{"compound": "BAsSe4", "space_group": "I-4", "method": "HSE06", "calculated energy gap [eV]": 1.10}
{"compound": "Th(NO3)2(OH)2·2H2O", "space_group": "C2/c", "method": "GW (G0W0@r2SCAN)", "calculated energy gap [eV]": 7.38}
{"compound": "Cu3S2", "space_group": "R32", "method": "r2SCAN", "calculated energy gap [eV]": 0.00}
{"compound": "TlCuPO4", "space_group": "C2/c", "method": "HSE06", "calculated energy gap [eV]": 3.43}
{"compound": "C9H15N3O", "space_group": "P-1", "method": "HSE06", "calculated energy gap [eV]": 4.76}
{"compound": "Cs2AgErCl6", "space_group": "Fm-3m", "method": "HSE06", "remark": "4f levels left out", "calculated energy gap [eV]": 5.32}
{"compound": "K4La3PuO8", "space_group": "R-3m", "method": "HSE06", "calculated energy gap [eV]": 2.60}
{"compound": "Ru4Ga3Ge", "space_group": "Pmmm", "method": "r2SCAN", "calculated energy gap [eV]": 0.00}
{"compound": "spinel trinickel tetrasulfide", "method": "HSE06", "calculated energy gap [eV]": 0.00}
{"compound": "Y3InTe6", "space_group": "Cmc2_1", "method": "HSE06", "calculated energy gap [eV]": 1.36}
{"compound": "magnesium fluosilicate", "space_group": "R-3", "method": "HSE06", "calculated energy gap [eV]": 10.41}
{"compound": "C18H15Cl3PSb", "space_group": "P-1", "method": "HSE06", "calculated energy gap [eV]": 3.70}
{"compound": "SrSn2Br6·5H2O", "space_group": "C2/c", "method": "HSE06", "calculated energy gap [eV]": 4.04}
{"compound": "CsBaPaO4", "space_group": "I4mm", "method": "r2SCAN", "calculated energy gap [eV]": 3.53}
{"compound": "Cs2MgZnF6", "space_group": "R-3m", "method": "HSE06", "calculated energy gap [eV]": 7.69}
{"compound": "Ca2Ag2IrO6", "space_group": "C2/m", "method": "HSE06", "calculated energy gap [eV]": 1.34}